hybrid DFT (HSE06) predicts that stannite Cu2CdSiTe4 (I-42m) has an optical birefringence at a wavelength of 248 nm based on the HSE06 electronic structure of 0.264 and a HSE06 refractive index at 248 nm of 2.60.
hybrid DFT (HSE06) predicts that Cu2SiSe3 (Cc) has an optical birefringence at a wavelength of 248 nm based on the HSE06 electronic structure of 0.510 and a HSE06 refractive index at 248 nm of 2.79.
hybrid DFT (HSE06) predicts that Ca3MgTe4 (Cmmm) has an optical birefringence at a wavelength of 248 nm based on the HSE06 electronic structure of 0.153 and a HSE06 refractive index at 248 nm of 2.92.
hybrid DFT (HSE06) predicts that kesterite Ag2ZnSiS4 has an optical birefringence at a wavelength of 248 nm based on the HSE06 electronic structure of 0.118 and a HSE06 refractive index at 248 nm of 3.02.
hybrid DFT (HSE06) predicts that Rb2PuSe3 (C2/m) has an optical birefringence at a wavelength of 248 nm based on the HSE06 electronic structure of 0.275 and a HSE06 refractive index at 248 nm of 2.17.
hybrid DFT (HSE06) gives In2Te2Se (Cc) an optical birefringence at a wavelength of 248 nm based on the HSE06 electronic structure of 0.327 and a HSE06 refractive index at 248 nm of 2.73.
hybrid DFT (HSE06) gives Bi2TeO6 (Cmce) an optical birefringence at a wavelength of 248 nm based on the HSE06 electronic structure of 0.056 and a HSE06 refractive index at 248 nm of 2.69.
hybrid DFT (HSE06) gives Cu2MgSnSe4 (I-4) an optical birefringence at a wavelength of 248 nm based on the HSE06 electronic structure of 0.119 and a HSE06 refractive index at 248 nm of 2.74.
hybrid DFT (HSE06) predicts that BaMnAsF (P4/nmm) has an optical birefringence at a wavelength of 248 nm based on the HSE06 electronic structure of 0.805 and a HSE06 refractive index at 248 nm of 2.10.
hybrid DFT (HSE06) gives InSeBr (P21/c) an optical birefringence at a wavelength of 248 nm based on the HSE06 electronic structure of 0.590 and a HSE06 refractive index at 248 nm of 2.97.
hybrid DFT (HSE06) predicts that ordered CuIn0.5Al0.5SeS (P1) has an optical birefringence at a wavelength of 248 nm based on the HSE06 electronic structure of 0.169 and a HSE06 refractive index at 248 nm of 2.99.
hybrid DFT (HSE06) gives Ag2SnTe2Se (Cmc21) an optical birefringence at a wavelength of 248 nm based on the HSE06 electronic structure of 0.296 and a HSE06 refractive index at 248 nm of 2.53.
hybrid DFT (HSE06) gives RaMnPF (P4/nmm) an optical birefringence at a wavelength of 248 nm based on the HSE06 electronic structure of 0.275 and a HSE06 refractive index at 248 nm of 2.18.
hybrid DFT (HSE06) gives CaMnPF (P4/nmm) an optical birefringence at a wavelength of 248 nm based on the HSE06 electronic structure of 0.484 and a HSE06 refractive index at 248 nm of 1.99.
hybrid DFT (HSE06) gives Sr3PuN4 (Fmm2) an optical birefringence at a wavelength of 248 nm based on the HSE06 electronic structure of 1.267 and a HSE06 refractive index at 248 nm of 2.59.
hybrid DFT (HSE06) predicts that Cu2GeTeSe2 (Cmc2_1) has an optical birefringence at a wavelength of 248 nm based on the HSE06 electronic structure of 0.183 and a HSE06 refractive index at 248 nm of 2.64.
hybrid DFT (HSE06) predicts that Cu2MgSiS4 (Pmn2_1) has an optical birefringence at a wavelength of 248 nm based on the HSE06 electronic structure of 0.189 and a HSE06 refractive index at 248 nm of 3.13.
hybrid DFT (HSE06) gives ordered Sc0.25Ga0.75N (Cm) an optical birefringence at a wavelength of 248 nm based on the HSE06 electronic structure of 0.052 and a HSE06 refractive index at 248 nm of 2.74.
hybrid DFT (HSE06) gives NaBiO2 (C2/c) an optical birefringence at a wavelength of 248 nm based on the HSE06 electronic structure of 0.675 and a HSE06 refractive index at 248 nm of 2.51.
hybrid DFT (HSE06) predicts that Cu2SiTe2Se (Cmc2_1) has an optical birefringence at a wavelength of 248 nm based on the HSE06 electronic structure of 0.237 and a HSE06 refractive index at 248 nm of 2.64.